Computed values

compound & space group & system & theory & result \\
\hline
monoclinic AgAuAs2Te2 & Cc, no. 9 & temperature: 600, bands: hse06, carriers: holes, doping: 19 & AMSET without the carriers' screening of phonons (r2SCAN's bands fitted to HSE06's, with spin-orbit coupling) & rate at which polar phonons scatter holes in the pure crystal at 600 K 15.3 per ps; Seebeck coefficient with 10¹⁹ holes per cm³ at 600 K by AMSET 437 μV/K \\
hexagonal Hf2CdC & P6_3/mmc, no. 194 & - & DFT (r2SCAN) & density 11.41 g/cm³; energy above competing phases 17 meV/atom; cohesive energy 6.03 eV/atom; states at Fermi level 0.38 per eV per atom \\
trigonal GaAl2C & P3m1, no. 156 & - & DFT-PBEsol & bulk modulus 112 GPa \\
cubic CaY6SbS7 & F-43m, no. 216 & - & DFT (r2SCAN) & shear modulus 49 GPa; Young's modulus 122 GPa \\